Simulation summary

[r2SCAN] BiGaCr2S6 in P21/m: E above hull = 4 meV per atom, atomization energy per atom = 3.82 eV per atom, volumetric mass density = 4.64 g/cc, formation energy per atom including spin-orbit coupling = -0.809 eV per atom
[r2SCAN] tetragonal AlIr2ZrSr in I-4m2, tetragonal: ratio of absorption cross-section to particle volume for a small sphere suspended in water at wavelengths of 400 to 700 nm = 14 μm²/μm³, ratio of absorption cross-section to particle volume for a small sphere suspended in water at wavelengths of 700 to 1350 nm = 6.7 μm²/μm³
[r2SCAN] tetragonal InZn4Sr2Ge3 in P-4m2, tetragonal: average partial charge on strontium by Bader partitioning = 1.38 e, average partial charge on zinc by Bader partitioning = 0.00 e, average partial charge on indium by Bader partitioning = -0.13 e, average partial charge on germanium by Bader partitioning = -0.87 e
[r2SCAN] monoclinic ZrHfSc3 in C2/m, monoclinic (remark: metallic, and in good metals electrons carry most of the heat): Pugh's ratio B/G = 1.87, longitudinal sound velocity = 4.56 km s⁻¹, transverse wave speed c_T = 2.55 km s⁻¹, average elastic wave velocity v_m = 2.83 km s⁻¹, Θ_D = 293 K, κ_L,min = 0.65 W/m·K
[r2SCAN] cubic PtRhP in F-43m, cubic: electronic density of states at the Fermi level N(E_F) = 0.70 per eV per atom
[r2SCAN] orthorhombic Au4La3Si4 in Immm, orthorhombic: total DOS at the Fermi energy calculated with SOC = 0.36 per eV per atom
[r2SCAN] tetragonal CuTiGeAs in P4/nmm, tetragonal: Ge 4p orbital occupancy per atom = 2.8, As 4s orbital occupancy per atom = 1.6, occupied As 4s band center relative to the Fermi level = -12.11 eV, As 4p orbital occupancy per atom = 4.0, occupied As 4p band center relative to the Fermi level = -4.31 eV
[r2SCAN] Sr3AuZn in Pmmn: reflectivity at 450 nm = 43 %, reflectivity at 550 nm = 63 %, reflectivity at 633 nm = 70 %, reflectivity at 650 nm = 71 %